crystal & case & theory & remark & ε(+2/+1) − E_VBM of bixbyite In₂O₃ [eV] & ε(+1/0) − E_VBM of bixbyite In₂O₃ [eV] \\
\hline
V_O near the a-Al₂O₃/bixbyite-In₂O₃(001) interface & 4.7 Å into the bixbyite In2O3 from interface 1, at a site bonded to 4 In & r2SCAN & one site in one model; one charge is only metastable; the same calculation in HSE06 missed its lab check & 1.75 & 1.93 \\